Within DFT-PBEsol, HfPtSi (hafnium platinum silicide) (F4̄3m, no. 216) is found to have a hole conductivity effective mass (directional harmonic mean) of 0.437 m_e, a Voigt–Reuss–Hill shear modulus of 71.39 GPa, a VRH Young's modulus of 188.8 GPa, a C11 of 248.4 GPa and a C12 of 141.5 GPa.
α′-Ag₃In (+1.5% biaxial strain in (110), no Poisson relaxation) was studied in DFT-PBEsol, where its DOS near E_F (about ±0.2 eV) equals 0.296 states/eV per atom, its average Fermi velocity equals 12.27 10⁵ m/s, its energy relative to the unstrained structure equals 5.630 meV per atom and its mean biaxial stress (tension positive) equals 3.210 GPa.
Within PBE+D3(BJ), HfSSe (P3m1) is found to have a C33 of 43.99 GPa and a C44 of 12.73 GPa.
Within DFT-PBE, Mn₄N (tetramanganese nitride) (Pm3̄m, no. 221) (remark: doubtful) is found to have a net magnetic moment μ of 0.31 μ_B/atom. In experiments on it, the saturation moment per atom is 0.24 μB (0 K, magnetization).
Within DFT-PBE, W₂CoSi (tungsten cobalt silicide) (F4̄3m, no. 216) is found to have a lowest q = 0 optical phonon frequency ν_opt (minus sign if imaginary) of 158.4 cm-1.
Within DFT-PBE, RuCo7 (Amm2) (+1% uniaxial strain along [010]) is found to have a theoretical band gap of 0.00 eV.
Mn3Co2O5 (R-3m) was studied in DFT-PBE, where its volume per atom equals 10.2 Å3/atom.
Within DFT-PBEsol, Ga₂GeO₇Si (Cm, no. 8) is found to have a volumetric mass density of 4.895 g cm⁻³, a mean nearest-neighbor separation of 1.733 Å, a cell length a of 6.162 Å, a b-axis length of 8.246 Å, a unit cell dimension c of 4.842 Å and a ∠(a, c) of the conventional cell of 103.8 deg.
Within DFT-PBEsol, rock salt titanium monocarbide (Fm3̄m, no. 225) is found to have a bulk modulus B_0 of 269 GPa. In the lab, it shows a bulk modulus of 242 GPa (rock-salt).
PtCoO2 (R-3m) (at 6 GPa) was studied in DFT-PBEsol, where its polarization-averaged intraband plasma energy equals 4.653 eV, its Drude plasma frequency for light polarized in the basal plane equals 5.697 eV, its (ρλ)_avg over directions equals 19.08 10⁻¹⁶ Ω m² and its basal-plane resistivity scaling figure of merit (ρ_0λ) equals 12.73 10⁻¹⁶ Ω m².
intermetallic Ir₃AgCu₄Al₈ (Cm, no. 8) (-1% biaxial strain parallel to (100)) was studied in DFT-PBE, where its DOS near E_F (about ±0.4 eV) equals 0.304 states/eV per atom, its energy relative to the unstrained structure equals 2.349 meV per atom and its mean biaxial stress (tension positive) equals -2.353 GPa.
Mg7ZnSe8 (Cmmm) was studied in DFT-PBEsol, where its Debye characteristic temperature from elastic data equals 376.3 K.